gold cadmium arsenide Au4Cd10As (R3m), (0001) facet
functional: r²SCAN
remark: perhaps lowered by a distortion
surface energy γ: 0.46 J/m2

copper indium sulfide Cu2InS3 (Fdd2), (010) facet
functional: r²SCAN
surface energy γ: 0.54 J/m2

(100)-oriented Bi2SeS2 surface (Pnma)
functional: r²SCAN+rVV10
surface energy γ: 0.26 J/m2

(10-10)-oriented intermetallic ThFe4Co surface (P-6m2)
functional: r²SCAN
surface energy γ: 1.90 J/m2

Rb2N2Cl (C2/m), (10-1) surface
functional: r²SCAN+rVV10
surface energy γ: 0.23 J/m2

manganese gallium silicide Mn5Ga2Si (I4/mmm), (112) facet
functional: r²SCAN
surface energy γ: 1.58 J/m2

hafnium copper germanide Hf2CuGe4 (Cmcm), (061) facet
functional: r²SCAN+rVV10
surface energy γ: 1.61 J/m2

(10-10)-oriented wurtzite BeO surface
functional: r²SCAN+rVV10
surface energy γ: 1.79 J/m2